the reaction CH3CH2I* → C2H5* + I* on Ru(0001) precovered with 1.3 dmpd per nm², 1.59 nm² cell, dmpd: 2,4-dimethylpentadienyl by RPBE//rev-vdW-DF2 (remark: the clean surface's cell may differ in width; further bonds break past the saddle) => ΔE_TS relative to the clean surface (gas-phase reference for both) 0.28 eV
alpha-Al2O3 (No. 167), vacancy-lanthanum pair (VO–LaAl), lowest formation energy configuration for each q by DD-r2SCAN (remark: not checked against measurements) => Ω_rel for q = +2 with E_F at the valence-band maximum 15.3 Å³, defect relaxation volume in charge state +2 at E_F = E_CBM 31.4 Å³, dE_f/dε_∥ ((001) biaxial strain, tension positive, charge state +2, E_F = E_VBM) -125 meV/%, rate of change of the formation energy with uniaxial-stress tensile strain along [100], q = +2, Fermi energy at the valence band edge, lowest value over orientations -67 meV/%, max ∂E_form/∂ε for [100] uniaxial stress, tension positive, maximum taken over orientations, charge state q = +2, ε_F = VBM -11 meV/%
aqueous conversion of [As(H2PO4)2(OH)4]⁻ (octahedral, singlet, ligand bound by 2 phosphoryl O, protonated at phosphoryl O ×4) to [As(HPO4)(H2PO4)(OH)3]⁻ (trigonal bipyramidal, singlet, ligand bound by 2 phosphoryl O, protonated at phosphoryl O ×3), balanced by liquid water; ligand, in any protonation state: phosphate by PBE0-D3(BJ)/SMD//B3LYP-D4 with no outer waters (remark: not checked against measurements) => standard-state Gibbs free energy change (25 °C) 14.2 kJ/mol
OH-terminated amorphous InGaZnO4 (6.9 OH/nm²), reaction O-Sn(NMe2)3* + H2O → O-Sn(NMe2)2(OH)* + HNMe2 (co-reactant's ligand exchange; following O-H* + Sn(NMe2)4 → O-Sn(NMe2)3* + HNMe2; the grafted Sn is bonded to two O of the surface), 1.16 nm² simulation cell by HSE06-D3(BJ)//r2SCAN+rVV10 (remark: not checked against measurements; one patch of a glass that a learned potential made) => energy change from the separated reactants to the separated products, at the energetically preferred site found -0.38 eV
monoclinic ZrO2 (P21/c), C on O's site next to C on O's site, charge -1, spin 1/2, on the O site with 4 Zr at a mean 2.21 Å and the O site with 3 Zr at a mean 2.09 Å, about C1 symmetry, nucleus: O with 3 Zr at 2.03 to 2.16 Å, 2.99 Å from the atom with the most spin by PBEsol on HSE06 geometries (remark: this charge is never the stable one) => ¹⁷O isotropic hyperfine coupling constant -2.68 MHz, ¹⁷O dipolar hyperfine coupling T (A∥ = a_iso + 2T) -3.34 MHz, C_Q(¹⁷O) -0.40 MHz, local spin population from Voronoi analysis 0.029 electrons
2H-AlN, hafnium-boron pair (HfAl–BAl), charge 0, spin 1/2, about C1 symmetry, nucleus: B with 4 N at 1.58 to 1.71 Å, part of the defect, 3.16 Å from the atom with the most spin by HSE06 (remark: in a test radical the isotropic part was over 25% off the all-electron value) => boron-11 hyperfine tensor eigenvalue closest to zero 51.6 MHz, middle ¹¹B hyperfine tensor eigenvalue (ordered by magnitude) 51.7 MHz, ¹¹B hyperfine tensor eigenvalue of largest magnitude 60.2 MHz, core-polarization correction to the ¹¹B Fermi-contact hyperfine coupling -1.91 MHz
OH/H-terminated Ge(100)-(2×1), one OH and one H per dimer with the OH all on one side of the row, with 1.6 OH per nm² replaced by Cl, removal of one surface atom as GeCl2(g), in-plane supercell area: 1.28 nm2 by r2SCAN+rVV10 (remark: not checked against measurements; an upper bound) => energy of removal at the most favourable site found, using surface ligands where any are needed 3.94 eV
β-ZrF4(-111) surface, ligand transfer F* + In(CH3)3 → CH3* + InF(CH3)2, which hands CH3 to a top Zr atom (originally bonded to 6 F), in-plane supercell area: 1.80 nm2 by RPBE//r2SCAN+rVV10 (remark: not checked against measurements) => ΔE_rxn (separated reactants → separated products) 1.19 eV, ΔE_rxn (separated reactants → adsorbed products, before desorption) 0.40 eV, product desorption energy 0.79 eV
rutile GeO2 (P42/mnm), Hg on Ge's site, charge +1, spin 1/2, about D2h symmetry, nucleus: Ge with 6 O at 1.86 to 1.94 Å, 3.49 Å from the atom with the most spin, mean of 4 alike by r2SCAN on HSE06 geometries (remark: the isotropic part lacks core polarization) => ⁷³Ge Fermi contact hyperfine interaction 0.40 MHz, ⁷³Ge axial hyperfine parameter b (defined by A∥ = a + 2b) -0.06 MHz
SiO2 (amorphous, F coverage 4.1 nm⁻²), etch step (*O)2SiF2 + HF(g) + NH3(g) → (*O)SiF3 + *OH + NH3(g) (HF breaking the Si-O back bond, with NH3 as the proton's relay; once the site has reacted with 1 HF), at the silicon atom that originally has 1.56 and 1.57 Å Si-F bonds and 1.60 and 1.60 Å Si-O bonds, losing the 1.60 Å bond, 1.45 nm² per cell by HSE06-D3(BJ)//r2SCAN+rVV10 with a ωB97M-V cluster correction (remark: r2SCAN+rVV10 missed its lab check on barriers; one patch of a glass that a learned potential made; one site of one small amorphous model; the surface is metastable, as it has a lower form) => activation energy, E_a, relative to an intermediate 0.37 eV, transition state energy E_TS referenced to the free reactants -0.93 eV, reverse activation energy from an intermediate 0.50 eV, overall barrier height (greatest energy of any state above any preceding one, desorption steps included) 0.80 eV
bare CoSi2(111), ending in a Si-Co-Si trilayer, ordered monolayer of the thiol C12H26S (R-SH → RS* + ½ H2, R = dodecyl), 3.28 molecules per square nanometre, with 2 in the computational cell by rev-vdW-DF2 (remark: not checked against measurements) => reaction energy per molecule relative to the uncoated surface and gas-phase molecules (negative = favorable) -2.32 eV, ΔE_rxn per unit area (vs uncoated surface + gas, negative if exothermic) -7.6 eV/nm², work function of the surface without the monolayer 5.32 eV
hydroxylated β-Ga2O3(010) surface with 5.8 terminal and 5.8 bridging OH groups per nm², surface O atom (bonded to 2 Ga, and to Ga of the adsorbate; 1.8 Å below the adsorbate-free surface's top heavy atom) beside the adsorbed product of the step O-GaMe2* + H2O → O-GaMe(OH)* + CH4 (earlier: GaMe3 binds at O-H and loses Me as CH4), coverage 0.73 × 10¹⁴ cm⁻² by PBEsol ΔSCF on r2SCAN+rVV10 geometries (remark: its lab check passed, but had no case like this; the product may have lower forms) => E_B(O 1s) (adsorbate-free surface E_vac = 0, calibrated to one experimental line) 536.12 eV, XPS chemical shift of O 1s from the substrate component 0.35 eV
amorphous In-Zn oxide (In:Zn = 5:1), In atom (bonded to 6 O; 3.17 Å from the defect) at interstitial H (charge +1; as a hydroxyl; nearest metals In at 2.4 Å, In at 2.6 Å, Zn at 2.8 Å, In at 2.8 Å and In at 2.8 Å) by r²SCAN (remark: such values missed their lab check, which had only other elements; a learned potential made the glass) => ¹¹⁵In NQCC (C_Q) 281 MHz, asymmetry parameter η of the electric field gradient tensor 0.69
hydroxylated monoclinic HfO2(-111), with 2.3 terminal OH and 2.3 bridging OH per nm², Br atom (in Br3Si; bonded to Si, and to Hf of the surface; one of 2 alike) of reacted SiBr4 (split into Br3Si (on Hf and O) and Br (on Hf)), coverage 0.76 per nm² by HSE06 ΔSCF on r2SCAN+rVV10 geometries (remark: its lab check passed, but had no case like this; other products may be lower) => E_B(Br 3d5/2) (adsorbate-free surface E_vac = 0, calibrated to one experimental line) 74.74 eV
clean gold (111) surface, reaction WF6 → WF5* + F* (dissociative adsorption), 1.16 nm² simulation cell by rev-vdW-DF2//r2SCAN+rVV10 (remark: r2SCAN+rVV10 missed its lab check on barriers) => activation energy from the adsorbed state 2.27 eV, relative energy of the transition state (zero = separated reactants) 2.03 eV, overall energy barrier (largest rise from any state to a later one) 2.27 eV
transition-state structure for F diffusing into TiSi(210) (Si/Ti termination), axes b < c < a, the most weakly bound atom of an adsorbed layer of 5.1 F atoms/nm² (5 per cell), with the others left on the surface, between its most stable site up to 2.15 Å deep and that 2.15 to 4.3 Å deep by rev-vdW-DF2 => ν_⊥(F) (lower of two modes perpendicular to the path, fixed host) 259 cm⁻¹, larger of the two fluorine normal-mode frequencies transverse to the reaction path with the host immobilized 417 cm⁻¹
clean Si(001)-(2×1) surface with P as the topmost atomic layer, neutral Te atom on Si's site, 2.36 nm² simulation cell by r2SCAN+rVV10 => mean Te–host bond distance with Te in the 2nd atomic layer 2.75 Å, d̄(Te–host), third layer, inter-row site 2.73 Å, ⟨d(Te–host)⟩, layer 3, under a dimer row 2.56 Å, mean nearest-neighbour Te–host distance in the fourth atomic layer, below a dimer row 2.60 Å, average Te–host bond length for Te in the sixth atomic layer 2.67 Å, average Te–host bond length, ninth atomic layer 2.67 Å
isolated B atom adsorbed on a bare, distorted cubic TaN(100) slab by r2SCAN+rVV10 (remark: not checked against measurements; the adatom is metastable, as it's lower once it enters or rearranges the surface; the slab's magnetism may be an artefact; a soft, vacancy-free slab, unlike the real crystal) => E_ads (vs. isolated atom, negative = bound) -5.929 eV
polar Pca2₁ HfO2 containing Be on 3.12% of cation sites together with compensating O-site vacancies on 1.56% of O sites, ε_biax = -2%, (111) film, one Hf31BeO63 SQS, monodomain, axes: 1 long, 3 along P (P = 0 in fluorite) by r²SCAN (remark: not checked against measurements) => stiffness matrix element C44 95 GPa, stiffness matrix element C55 99 GPa, stiffness matrix element C66 135 GPa
YF3 surface with (010) orientation, ligand transfer F* + HCl → Cl* + HF, which hands Cl to a top Y atom (originally bonded to 8 F), in-plane supercell area: 1.66 nm2 by rev-vdW-DF2//r2SCAN+rVV10 (remark: r2SCAN+rVV10 missed its lab check on barriers; a lower path may exist) => activation energy from the adsorbed state 0.54 eV, apparent activation barrier relative to the separated reactants 0.13 eV, E_a,rev (from the adsorbed products) 0.33 eV
bond scission of adsorbed CHCCCHCHO that gives CHCCCHCO* and H* on rhodium (100) by harmonic transition-state theory on rev-vdW-DF2 (remark: this method missed its lab check on barriers) => log₁₀ of the forward rate constant k_f (s⁻¹) at 200 °C 10.3, log₁₀ of the forward rate constant k_f (s⁻¹) at 300 °C 10.8, log₁₀ of the forward rate constant k_f (s⁻¹) at 400 °C 11.1, log10 of the reverse reaction rate per site in s⁻¹ at unit coverages and 300 °C 5.7
organosilicate glass (SiCOH) with one methyl group to each Si (modelled as Si22C22O33H66), reaction Si-CH3 + H2S → Si-SH + CH4 of one molecule with one Si-CH3 bond, at one 1.84 Å bond picked as typical, with the attacked Si bonded to O at 1.63, O at 1.63, O at 1.63 and C at 1.84 Å, and the leaving C to 3 H and 1 Si at angles of 111°, 111° and 111° to the bond by r2SCAN on r2SCAN+rVV10 geometries (remark: not checked against measurements; the glass is a bond-switching model) => initial-state energy (molecule next to the bond) referenced to the free gas and the bare glass 0.21 eV
amorphous In-Ga-Zn oxide (In:Ga:Zn = 3:1:1), O atom (bonded to 2 In, 1 Ga and 1 Zn; 2.82 Å from the defect) at interstitial H (charge -1; as a hydroxyl; nearest metals Zn at 2.3 Å, In at 2.4 Å, In at 2.5 Å, In at 3.0 Å and In at 3.2 Å) by HSE06 on r2SCAN geometries (remark: such values missed their lab check; a learned potential made the glass; it may ionize in a larger cell; metals trap two of the electrons, and in HSE06 such forms are almost never as stable as charge +1) => ¹⁷O quadrupole coupling C_Q (eQV_zz/h) -3.53 MHz
amorphous In-Ga-Zn oxide (In:Ga:Zn = 1:1:4), Ga atom (bonded to 4 O; 3.76 Å from the defect) at an O vacancy (charge +2; the missing O was bonded to 4 Zn; nearest metals Zn at 1.9 Å, Zn at 2.0 Å, Zn at 2.2 Å, Zn at 2.5 Å and Zn at 3.4 Å) by LAK on r2SCAN geometries (remark: such values missed their lab check; a learned potential made the glass; includes a lasting rearrangement of the glass) => nuclear quadrupole coupling constant C_Q of ⁷¹Ga -10.6 MHz
bare Mo(110) slab, C atom (bonded to 2 H, N and C, and to Mo of the surface) of intact adsorbed Hf(NEt2)4, coverage 0.65 × 10¹⁴ cm⁻² by r2SCAN ΔSCF on r2SCAN+rVV10 geometries (remark: not checked against measurements) => core-level C 1s binding-energy shift (relative to C bonded to 2 H, N and C in gaseous Hf(NEt2)4, a mean over 8 such atoms, after adding the adsorbate-free surface's work function) -0.51 eV, initial-state part of the C 1s shift (relative to C bonded to 2 H, N and C in gaseous Hf(NEt2)4, a mean over 8 such atoms, after adding the adsorbate-free surface's work function) 2.04 eV, final-state (screening) part of the C 1s shift (relative to C bonded to 2 H, N and C in gaseous Hf(NEt2)4, a mean over 8 such atoms, after adding the adsorbate-free surface's work function) -2.55 eV
ZrSi2 (No. 63), molybdenum diffusing by the vacancy mechanism, on Zr's site, paired with a Zr vacancy, axes c < a < b by RPBE on r2SCAN geometries (remark: the same calculation in r2SCAN missed its lab check; an upper bound) => activation energy for diffusion with a frozen-in vacancy concentration 4.08 eV
isolated Mn adatom at the A-type step (square microfacet) of Al(111) by PBEsol (remark: the adatom is metastable, as it's lower once it enters or rearranges the surface) => energy at the lower step edge relative to the terrace -1.091 eV
wurtzite GaN, substitutional tungsten on the gallium site (WGa), charge +1, spin 1, about C3v symmetry, nucleus: W with 4 N at 1.98 to 2.03 Å, part of the defect and with the most spin by r2SCAN on HSE06 geometries (remark: transition-metal guests' couplings missed their lab check; the orbital term is left out, and may be large; the isotropic part lacks core polarization; in a test radical the isotropic part was over 25% off the all-electron value) => axial hyperfine parameter b for ¹⁸³W (with A∥ = a + 2b) 4.35 MHz
an O vacancy with added F near the interface of amorphous Al2O3 on amorphous SiO2, 0.5 Å into the amorphous Al2O3 from interface 2 by HSE06 (remark: one site in one model; shallow levels aren't counted) => stable charge state at the VBM of amorphous Al2O3 1 e, q(E_F = E_CBM), a-Al2O3 -1 e
amorphous oxide with a metal composition of In:Ga:Zn = 4:1:1, O atom (neighbours Ga at 1.92 Å (which has 5 O), Ga at 1.95 Å (3 O), In at 2.19 Å (6 O), In at 2.28 Å (6 O); 3.08 Å from the defect) at an O vacancy with one H 3.2 Å away (charge -1; as H on metal; the missing O was bonded to 2 In, 1 Ga and 1 Zn; the metals nearest to the vacant site are Ga at 1.5 Å, In at 1.9 Å, In at 2.1 Å, Ga at 3.7 Å and In at 3.8 Å) by r²SCAN (remark: such values missed their lab check; a learned potential made the glass; it may ionize in a larger cell; metals trap two of the electrons, and in HSE06 such forms are almost never as stable as charge +1; includes a lasting rearrangement of the glass) => ¹⁷O quadrupole coupling C_Q (eQV_zz/h) 2.53 MHz, asymmetry parameter η of the electric field gradient tensor 0.70
wurtzite ZnO (No. 186), vacancy-sulfur pair (VO–SO), charge 0, Cs symmetry, local vibrational mode: the 3rd highest of 3, in a phonon gap by PBEsol at r2SCAN's lattice (remark: its lab check passed, but had no case like this) => vibrational frequency in the harmonic approximation 336 cm⁻¹
antipolar orthorhombic (Pbca) Hf0.5Zr0.5O2 with La on 6.25% of the cation sites, compensating vacancies on 1.56% of the O sites and uncompensated vacancies on 1.56% of the O sites, stress-free, one quasi-random Hf15Zr15La2O62 cell by HSE06 on r2SCAN+rVV10 geometries (remark: not checked against measurements) => total energy difference with respect to the polar Pca2_1 polymorph -2.1 meV per formula unit